HSE06 on r2SCAN geometries predicts that an O atom (bonded to 3 Ga; to 2 Ga without the defect; 3.64 Å from the defect) at interstitial H (charge -1; as a hydroxyl; nearest metals Ga at 2.5 Å, Ga at 2.6 Å, Zn at 2.6 Å, Ga at 2.8 Å and Zn at 2.9 Å) in amorphous InGaZnO4 (cooled at 270 K/ps) (remark: such values missed their lab check; a learned potential made the glass; it may ionize in a larger cell; metals trap two of the electrons, and in HSE06 such forms are almost never as stable as charge +1) has a C_Q (e²qQ/h) of ¹⁷O of 5.39 MHz. RPBE predicts that Mg replacing Co at the 1/3⟨11-20⟩(0001) edge dislocation in cobalt (Co) in P6$_3$/mmc, hexagonal (b = 1/3⟨11-20⟩, line direction ⟨1-100⟩, slip plane (0001), one defect per 8.7 Å of dislocation line) has a nearest-neighbor distance of Mg at the dislocation core of 2.53 Å, a Loewdin partial charge of the magnesium atom at the dislocation core of 1.02 e, a Hirshfeld-projected atomic moment of magnesium at the dislocation core of 0.08 μ_B, a core-centre distance of the minimum-energy site of 3.1 Å and a percentage excess in Voronoi volume at its preferred site in the pristine core of 6.3 %. optB88-vdW//rev-vdW-DF2 predicts that Al(CH$_3$)$_3$ adsorbed on the mixed aluminum/nickel-terminated (110) face of NiAl already covered with 7.5 chlorine atoms per square nanometer (supercell area of 0.94 nm²) (remark: a rough estimate, and no saddle) has an energy required to push the molecule through the adsorbed layer, relative to the gas of 0.13 eV. harmonic transition-state theory on RPBE//rev-vdW-DF2 predicts that the elementary step CH$_3$NH$_2$* + * → CH$_3$* + NH$_2$* on Ru(10-15) has a base-10 logarithm of the forward reaction rate constant in s⁻¹ at 200 °C of -5.7, a base-10 logarithm of the forward reaction rate constant in s⁻¹ at 300 °C of -2.4, a base-10 logarithm of the forward reaction rate constant in s⁻¹ at 400 °C of -0.1, a log10 of the reverse rate constant in s⁻¹ at 300 °C, per site at unit coverages of -11.1 and a log10 of the reaction probability per gas-surface collision at 300 °C of -11.7. ωB97X-D3(BJ) predicts that the ligand redistribution Pt(CH$_2$CHCH$_2$)$_2$(g) + Zn(C$_2$H$_5$)$_2$(g) → Pt(CH$_2$CHCH$_2$)(C$_2$H$_5$)(g) + Zn(CH$_2$CHCH$_2$)(C$_2$H$_5$)(g) has a S(TS) − S(separated reactants) at 298 K and 1 bar on the singlet spin surface of -182.5 J/(mol K) and a ZPE contribution to ΔH‡ relative to the separated reactants on the singlet surface of 1.2 kJ/mol. RPBE//r2SCAN+rVV10 predicts that the ligand transfer Cl* + HI → I* + HCl, which hands I to a top Ni atom (originally bonded to 5 Cl) on NiCl$_2$(10-14) slab (1.44 nm² supercell) (remark: r2SCAN+rVV10 missed its lab check on barriers; the saddle may be that of another motion) has an activation barrier relative to the adsorbed state of 0.57 eV, a relative energy of the transition state, with the separated reactants as zero of 0.60 eV and an activation energy of the reverse reaction, measured from the adsorbed products of 0.49 eV. r²SCAN gives interstitial ruthenium (Ru$_{\mathrm{i}}$) in monoclinic hafnium oxide (net spin moment: 1 μB for charge +1, 0 μB for charge 0) a mass-weighted displacement ΔQ between charge states +1 and 0 of 3.10 amu^½ Å and a largest atom displacement on changing charge state, +1/0 of 0.16 Å. optB88-vdW//rev-vdW-DF2 predicts that Ni(CH3N(CH3)CHCH(CH3)O) adsorbed on Ni/Si-terminated NiSi(111) (remark: the same calculation in rev-vdW-DF2 missed its lab check) has a ΔE$_f$ (vs. Ni(s), CH$_4$(g), H$_2$O(g), NH$_3$(g), H$_2$(g)) of 2.23 eV. PBE0-D3(BJ)//ωB97X-D3(BJ) gives the gas-phase dissociative electron attachment e⁻ + C3H8 → iPr⁻ + H (parent molecule: propane) (remark: not checked against measurements) a thermochemical onset at 0 K of 4.37 eV. r2SCAN molecular dynamics predicts that a PKA on the C sublattice of silicon carbide (SiC) in F-43m, cubic (184-atom simulation box at 0 K, one trajectory at recoil energy 18.8 eV, 4 bonded Si neighbours, knock-on direction tilted approx. 3° from [100] and 52° from the direction towards one of them, C atom 4.3 Å forward along the recoil axis and 0.2 Å off it) has an instantaneous KE of the primary recoil (t = 23.91 fs) of 1.36 eV, an instantaneous KE of the primary recoil (t = 37.59 fs) of 0.49 eV, an instantaneous KE of the primary recoil (t = 53.7 fs) of 0.11 eV, an instantaneous KE of the primary recoil (t = 82.95 fs) of 0.08 eV, an instantaneous KE of the primary recoil (t = 120.18 fs) of 0.08 eV and an instantaneous KE of the primary recoil (t = 181.91 fs) of 0.23 eV. r2SCAN+rVV10 gives In/Ta co-substituted Pca2₁ Hf$_{0.5}$Zr$_{0.5}$O$_2$ (In on 12.5% of cation sites, Ta on 12.5% of cation sites) (mechanically free, single SQS configuration Hf$_{12}$Zr$_{12}$In$_4$Ta$_4$O$_{64}$, uniform polarization flip, spacer layers turn polar and polar layers turn into spacers) a volume per cation site (TS) of 35.29 Å3 and a calculated bandgap (at the transition state) of 4.47 eV. optB88-vdW//rev-vdW-DF2 gives CH$_3$CH$_2$CH$_2$ on Mo(321) (remark: the same calculation in rev-vdW-DF2 missed its lab check) a formation energy ΔE$_f$ with respect to gaseous CH$_4$ and H$_2$ of 0.72 eV. PBE0-D3(BJ)//ωB97X-D3(BJ) gives the gas-phase dissociative electron attachment e⁻ + HfCp2Cl2 → HfCpCl2⁻ + Cp (remark: not checked against measurements; a ground state's spin is unsure) a thermochemical onset at 0 K of 3.19 eV. ωB97M-V//ωB97X-D3(BJ) predicts that the vapor-phase elimination of atomic Cl from AlCl(NiPr2) to give Al(NiPr2) (remark: not checked against measurements) has a bond strength (BDE, 0 K) of 3.19 eV. BEEF-vdW on rescaled rev-vdW-DF2 geometries gives I substituting for one Si atom at a depth of 3.0 Å in Si-terminated NiSi$_2$(111) (remark: the same calculation in rev-vdW-DF2 missed its lab check on pure metals; a whole plane shifted sideways, so it may depend on the slab's size) a substitution energy ΔE$_{sub}$ (I source: HI gas minus 0.5 H$_2$, Si sink: solid Si) of 3.92 eV and an energy change on moving the impurity to this site from an equivalent site 4.6 Å below the surface of -0.12 eV. rev-vdW-DF2 with spin-orbit coupling predicts that a 3-layer stack of BN in Ab Ca Ab stacking (sites labeled bottom to top, uppercase for anions, carriers induced equally by top and bottom gates, Fermi-Dirac occupations at 300 K, frozen geometry) (remark: not checked against measurements; rough if the carriers fill a light pocket) has a Fermi level relative to the valence band maximum at a hole density of 3×10¹³ cm⁻² of 12 meV, a Fermi level relative to the valence band maximum at a hole density of 1×10¹³ cm⁻² of 48 meV and a Fermi level relative to the valence band maximum at a hole density of 0.3×10¹³ cm⁻² of 78 meV.